{"formula": "germanium telluride (GeTe)", "sg": "R3m", "case": "polar rhombohedral structure, in compression along [10-10], other stresses relaxed", "xc": "DFT-PBEsol", "compressive Cauchy stress at a compressive strain of 0.8% [GPa]": 0.65, "compressive Cauchy stress at a compressive strain of 2% [GPa]": 1.61, "compressive Cauchy stress at a compressive strain of 4% [GPa]": 3.17, "compressive Cauchy stress at a compressive strain of 6% [GPa]": 4.52, "compressive Cauchy stress at a compressive strain of 8% [GPa]": 5.43}
{"formula": "aluminum arsenide (AlAs)", "sg": "F-43m", "case": "in compression along [110], other stresses relaxed", "xc": "DFT-PBEsol", "remark": "past the first instability in r2SCAN", "compressive Cauchy stress at a compressive strain of 14% [GPa]": 19.8, "compressive Cauchy stress at a compressive strain of 16% [GPa]": 21.3, "compressive Cauchy stress at a compressive strain of 18% [GPa]": 20.9}